When a Pt atom (in C8H13Pt; bonded to 4 C, and to 3 Ir of the surface) of the adsorbed product of the step Pt(MeCp)Me3 → Pt(MeCp)Me2* + Me* on clean Ir(111) surface (coverage 0.98 per nm²) is calculated with PBEsol ΔSCF on r2SCAN+rVV10 geometries (remark: its lab check passed, but had no case like this; its calibration, in a metal, may not carry over; the product may have lower forms; less sure for a transition metal in a compound), the Fermi-referenced Pt 4f7/2 XPS binding energy calibrated to a single measured peak is 71.91 eV.

When the gas-phase reaction Nb(NtBu)H3 → Nb(NtBu)H2 + H is calculated with PBE0-D3(BJ) (remark: not checked against measurements), the bond-breaking enthalpy at 298 K is 287.4 kJ mol⁻¹ and the reaction entropy at 298 K and 1 bar is 127 J/(mol K).

When interstitial Li in 4H-SiC (space group P63mc) (in the growth that favours it most, with chemical potentials relative to the elements of -0.17 eV for Li) is calculated with r2SCAN with HSE06 band edges (remark: a lower state may be missing; not checked against measurements), the formation energy in the +1 charge state with the Fermi level at the valence band maximum is -0.19 eV and the defect formation enthalpy with the Fermi energy at midgap is 1.38 eV.

We ran optB88-vdW//rev-vdW-DF2 on AlH(N(CH3)2) adsorbed on Al-terminated Al3Ti(110) (remark: the same calculation in rev-vdW-DF2 missed its lab check) and found that its formation energy w.r.t. Al(s) + CH$_{4}$(g) + NH$_{3}$(g) + H$_{2}$(g) is 0.15 eV.

We ran HSE on interstitial Ag in alpha-quartz silicon(IV) oxide (space group P3$_{2}$21) (in its lowest form at each charge) (remark: a doubtful state; not checked against measurements) and found that its relaxation volume for q = -1, E$_{F}$ at the VBM is 51.0 Å³, its relaxation volume in charge state -1 with the Fermi level at the conduction band minimum is 34.2 Å³, its rate of change of the formation energy with equibiaxial tensile strain in (001), charge -1, Fermi level at the top of the valence band is -190 meV/%, its strain derivative of the defect formation energy for uniaxial stress along [100] (tensile strain positive), charge state -1, E$_{F}$ at the VBM, minimum over defect orientations is -129 meV/% and its max ∂E$_{form}$/∂ε for [100] uniaxial stress, tension positive, maximum taken over orientations, charge state q = -1, ε$_{F}$ = VBM is -36 meV/%.

When a complex of Ga replacing Hf and an O vacancy in ordered Hf$_{0.5}$Zr$_{0.5}$O$_{2}$ (space group Pc) (polar orthorhombic phase, Hf and Zr in alternate (001) planes, charge -1, on the O site with 2 Hf at 2.04 to 2.14 Å and 1 Zr at 2.17 Å) is calculated with r²SCAN (remark: such values missed their lab check, which had only other elements; the frozen core may make Hf's shifts 10 to 20% too large), the Hf 4f E$_{B}$(defective) − E$_{B}$(pristine) in the initial-state picture for an atom 2.6 Å from the defect centre is -0.01 eV, the Hf 4f E$_{B}$(defective) − E$_{B}$(pristine) in the initial-state picture for an atom 4.0 Å from the defect centre is -0.30 eV and the Hf 4f E$_{B}$(defective) − E$_{B}$(pristine) in the initial-state picture for an atom 4.8 Å from the defect centre is -0.36 eV.

We ran RPBE on pseudomorphic Ir/Ti(0001) (remark: the same calculation in r2SCAN+rVV10 missed its lab check on wetting; the slab's magnetism may be an artefact) and found that its incremental formation energy per atom of layer 1 vs. unstrained bulk metal (negative values indicate wetting) is -0.92 eV, its energy cost per atom of growing monolayer 2 from strain-free bulk metal is 1.01 eV, its energy cost per atom of growing monolayer 3 from strain-free bulk metal is 0.31 eV, its energy per unit area to cover the bare substrate with one monolayer taken from the bulk metal is -1.93 J/m², its first-layer binding energy per atom with respect to isolated gas-phase atoms (positive if bound) is 7.45 eV and its energy per atom to bury the first monolayer beneath the top substrate layer is 0.06 eV.

When the SiF adlayer on the Ni/Si-terminated NiSi(010) surface (b < a < c) (1.16 nm² cell) is calculated with RPBE//rev-vdW-DF2 (remark: not checked against measurements; the surface itself rearranges; at best metastable in rev-vdW-DF2; a forced packing, past saturation), the adlayer formation energy per adsorbate at 13.9 nm⁻², from HF(g), SiH$_{4}$(g) and H$_{2}$(g) is -0.63 eV.